First-principles data

Within RPBE//r2SCAN+rVV10, the reaction SiH2I2(g) → SiH2I* + I* (dissociative adsorption) at the two atoms of one dimer (bare Si and bare Si) on Si(001)-(2×1) with all other surface sites capped by Cl (2.36 nm² cell) (remark: r2SCAN+rVV10 missed its lab check on barriers) is found to have a surface reaction barrier from the adsorbed reactant, E_act of 0.07 eV, an energy of the transition state above the separated reactants of -0.04 eV and a reverse barrier height Eb,rev of 1.12 eV. The reaction C4H4N* + H2O → pyrrole + OH* at a full inhibitor layer of pyrrole (bound by pyrrole + OH* → C4H4N* + H2O; 3.3 per nm²) on amorphous HfO2 with 6.7 OH per nm² (1.19 nm² cell) was studied in HSE06-D3(BJ)//r2SCAN+rVV10 (remark: r2SCAN+rVV10 missed its lab check on layers' densities and losses; a higher saddle may lie on the way; one patch of a glass that a learned potential made), where its ETS − EIS, with the adsorbed state as initial state (IS) equals 0.60 eV and its saddle-point energy relative to the isolated reactants equals -0.39 eV. Within r2SCAN on r2SCAN+rVV10 geometries, the reaction Si-N + NH3 → Si-NH2 + H-N of one molecule with one Si-N bond in amorphous Hf2Si2O5N2 (mean over 3 typical bonds) (remark: barely checked against measurements; a learned potential made the glass; probably about 0.2 eV too low, to judge by coupled cluster on molecules; the search is unsure in glasses with a metal; at some sites the attacked bond doesn't fully break; at some sites a higher saddle may lie on the way; at some sites it includes the molecule's move from another atom, where it may react more easily) is found to have a barrier height from the molecule's lowest-energy configuration adjacent to the bond of 3.12 eV. The reaction PH2* → PH* + H* (decomposition of an adsorbed fragment; the group's H moves to a surface Si atom that is two bonds from its site, and its P atom bonds to a surface Ge atom that is two bonds from its site) at the two atoms of one dimer (Si-PH2 and Si-H) on otherwise clean Si0.5Ge0.5(001)-(2×1) coherently strained to Si (−2.0% strain) (2.36 nm² cell) was studied in rev-vdW-DF2//r2SCAN+rVV10 (remark: r2SCAN+rVV10 missed its lab check on barriers; a state with two lone dangling bonds may have a lower, spin-polarized form; one random arrangement of the alloy; the reference surface relaxed to a lower form), where its activation energy equals 0.91 eV and its reverse barrier height Eb,rev equals 0.46 eV. The reaction SiH3CH3(g) → SiH3* + CH3* (dissociative adsorption) at two bonded surface atoms (bare Ge and bare Ge) on H-terminated Ge(110) except at the reaction site (1.36 nm² cell) was studied in HSE06-D3(BJ)//r2SCAN+rVV10 with a ωB97M-V cluster correction (remark: r2SCAN+rVV10 missed its lab check on barriers), where its surface reaction barrier from the adsorbed reactant, E_act equals 1.73 eV, its energy of the transition state above the separated reactants equals 1.25 eV, its reverse barrier height Eb,rev equals 2.88 eV and its effective energy barrier (largest climb from any state to any later state on the path) equals 1.73 eV. Within rev-vdW-DF2//r2SCAN+rVV10, the etch step (*O)SiF3 + HF(g) → *OH + SiF4(g) (HF breaking the last Si-O back bond, with a neighbouring group of the surface as the proton's relay; once the site has reacted with 2 HF) on OH-terminated a-SiO2, 4.1 OH/nm² (at a site where one Si atom starts bonded to F at 1.56, F at 1.57, F at 1.57, O at 1.60 Å, 1.45 nm² cell) (remark: r2SCAN+rVV10 missed its lab check on barriers; a lower path may exist; one patch of a glass that a learned potential made; one site of one small amorphous model; the surface is metastable, as it has a lower form) is found to have a forward activation barrier starting from the adsorbed reactant of 0.80 eV, a ΔETS (relative to the separated reactants) of 0.22 eV and a reverse activation barrier relative to the adsorbed products of 0.70 eV. The reaction H* + H* → H2(g) (recombinative desorption) at two neighbouring top atoms (Si-H and Si-H) on 4H-polytype SiC(0001) covered by H (0.98 nm² cell) was studied in rev-vdW-DF2//r2SCAN+rVV10 (remark: r2SCAN+rVV10 missed its lab check on barriers; a spin crossing wasn't calculated), where its activation energy equals 3.07 eV and its overall barrier height, largest energy difference between any state and a later, higher one, counting desorption equals 3.13 eV. Within rev-vdW-DF2//r2SCAN+rVV10, the reaction aniline → NHPh* + H* (by N-H scission) on bare Pt(111) (1.07 nm² cell) (remark: r2SCAN+rVV10 missed its lab check on barriers; its electronic state is in doubt) is found to have an ETS − EIS, with the adsorbed state as initial state (IS) of 1.06 eV and a saddle-point energy relative to the isolated reactants of -1.11 eV.